{"formula": "LiThCu₄(111)", "sg": "F4̄3m", "xc": "RPBE", "remark": "on the Cu side of (111), C next to Th, H to Cu and Th", "barrier to splitting gaseous CH4 in RPBE [eV]": 0.88, "transition-state energy for splitting CH4 in RPBE [eV]": 0.88, "energy of CH4's fragments side by side in RPBE [eV]": 0.30}
{"formula": "LaNiRhGa₂(112)", "sg": "P4/nmm", "xc": "RPBE", "remark": "on (112), next to Rh", "barrier to splitting gaseous CH4 in RPBE [eV]": 1.16, "transition-state energy for splitting CH4 in RPBE [eV]": 1.16}